formula	space group	case	theory	remark	result
W<sub>2</sub>MoReSe<sub>8</sub>	Pmm2	Cl<sub>Se</sub> center (site 1 of 4), 1 in 16	GFN1-xTB (tight binding)	doubtful: it relaxed to a cell whose proportions differ from the given one's by over 8%	N(E) within ~0.4 eV of E<sub>F</sub> 0.334 states/eV per atom
PbSiGe<sub>2</sub>	R3m	-	DFT-LDA	-	N(E) within ~0.4 eV of E<sub>F</sub> 0.106 states/eV per atom
TiWTa<sub>2</sub>Ge<sub>4</sub>Si<sub>4</sub>	C222	-	WC	-	N(E) within ~0.4 eV of E<sub>F</sub> 0.356 states/eV per atom
TaSiC<sub>2</sub>	R3m	neutral H<sub>i</sub> center, 28-atom cell	LAK	-	N(E) within ~0.4 eV of E<sub>F</sub> 0.275 states/eV per atom
Sr<sub>2</sub>FeNiO<sub>6</sub>	P4/mmm	-	GGA-PBE	doubtful	N(E) within ~0.4 eV of E<sub>F</sub> 0.502 states/eV per atom; spin polarisation in the vicinity of the Fermi level -40.74 %
Ge7Si	R3	neutral Si vacancy, 32-atom cell	DFT-LDA	doubtful	N(E) within ~0.4 eV of E<sub>F</sub> 0.221 states/eV per atom
Mn<sub>3</sub>AlC	Pm-3m	-	r²SCAN	doubtful: the k-mesh, or the interpolation on it, may be too coarse	N(E) within ~0.4 eV of E<sub>F</sub> 0.520 states/eV per atom; spin polarisation in the vicinity of the Fermi level -35.64 %
Ta<sub>3</sub>Nb<sub>2</sub>VC<sub>3</sub>	P3m1	Ti<sub>Nb</sub> center (site 1 of 2), 1 in 8	r²SCAN	-	N(E) within ~0.4 eV of E<sub>F</sub> 0.371 states/eV per atom
CuAl<sub>3</sub>	C2/m	B<sub>Al</sub> center (next to 9 Al and 3 Cu), 1 in 27	GGA-PBE	-	N(E) within ~0.4 eV of E<sub>F</sub> 0.354 states/eV per atom
TaW<sub>2</sub>Si<sub>6</sub>	C2/m	Hf<sub>W</sub> center, 1 in 6	GGA-PBE	-	N(E) within ~0.4 eV of E<sub>F</sub> 0.247 states/eV per atom
Zr<sub>3</sub>Ru<sub>3</sub>V<sub>2</sub>Si	P-6	-	GGA-PBE	-	N(E) within ~0.4 eV of E<sub>F</sub> 0.943 states/eV per atom
NbMoRu<sub>2</sub>	P4/mmm	vanadium incorporated on the niobium sublattice, 1 in 8	GGA-PBEsol	-	N(E) within ~0.4 eV of E<sub>F</sub> 1.075 states/eV per atom